Calculations on ordered CoSi₀.₅Ge₀.₅ [P4/mmm] (uniaxial [110] strain of -1%) with vdW-DF2 yield a magnetization M of 0.31 μB/atom.
With PBE, we obtain for V₅W₅Si₆ [Cm] a magnetization M of 0.00 μB/atom.